When HfTaW in Imma is calculated with MS1, the heat of formation is -0.08 eV/atom.

We ran DFT-r2SCAN on C₄Ta₃Zr in I4/mmm and found that its heat of formation is -0.83 eV/atom.

We ran DFT-HSE06 on HfTaZn in Fmmm and found that its heat of formation is -0.01 eV/atom.

When Cd3ZnTe4 in Pmm2 is calculated with PET-MAD-S 1.6 (machine-learned potential), the heat of formation is -0.58 eV/atom.

We ran r2SCAN+D3(BJ)-ATM+SOC on AlAs₂Ga₃GeSe in Cm (remark: doubtful: it includes the strain energy of another functional's geometry) and found that its heat of formation is -0.42 eV/atom.

When Mo₂NbTa in C2/m is calculated with DFT-r2SCAN, the heat of formation is -0.09 eV/atom.

When TiTa3C2P2 in P3m1 is calculated with WC, the heat of formation is -0.95 eV/atom.

We ran MACE-MPA-0+D3(BJ) (machine-learned potential) on Cd₃Mg₂O₆Zn in P1 and found that its heat of formation is -1.77 eV/atom.

When CaCuSn in P4/nmm is calculated with r2SCAN-L, the heat of formation is -0.44 eV/atom.

We ran PET-OMAD-S (machine-learned potential) on SeTeZn₂ in P3m1 and found that its heat of formation is -0.51 eV/atom.

We ran MS1 on Cl₄O₄Sc₃V in Fmm2 (remark: doubtful: it includes the strain energy of another functional's geometry) and found that its heat of formation is -2.88 eV/atom.

When AlAs₈Ga₃In₄ in P-4m2 is calculated with DFT-PBEsol, the heat of formation is -0.25 eV/atom.

We ran DFT-PBEsol on Rb2SnTeO6 in R3 and found that its heat of formation is -1.55 eV/atom.

We ran DFT-HSE06 on La3P2O in Immm and found that its heat of formation is -2.07 eV/atom.

Measurements on MnPd2Ga (Fm-3m) find a formation enthalpy of -218 kJ/mol (L21). When MnPd2Ga in Fm-3m is calculated with MACE-MPA-0 (machine-learned potential), the heat of formation is -0.49 eV/atom.

We ran DFT-PBEsol on CsH₆KRbRh in P3m1 and found that its heat of formation is -0.33 eV/atom.

When GaPtV₆ in Pm-3 is calculated with DFT-r2SCAN, the heat of formation is -0.38 eV/atom.

We ran PBEsol+D3(BJ) on Au₄BrClRb₆ in I4/mmm and found that its heat of formation is -0.72 eV/atom.

Experiment gives ZnGeP2 (I-42d) a formation enthalpy of -96.7 kJ/mol. We ran DFT-r2SCAN on chalcopyrite ZnGeP2 in I-42d and found that its heat of formation is -0.29 eV/atom.

When LiMg2AlO4 in I-42m is calculated with DFT-r2SCAN, the heat of formation is -2.88 eV/atom.

When GaHf₃In₂Ir₃Mg₃ in Imm2 is calculated with DFT-r2SCAN, the heat of formation is -0.55 eV/atom.

When N₅Ti₂W₃ in P-6m2 is calculated with MS-PBEl (remark: doubtful: it includes the strain energy of another functional's geometry), the heat of formation is -0.69 eV/atom.

We ran r2SCAN+SOC on AgGaS₄Sn in I-4 and found that its heat of formation is -0.57 eV/atom.

When C₂V₂W in R-3m is calculated with RPA@r2SCAN, the heat of formation is -0.27 eV/atom.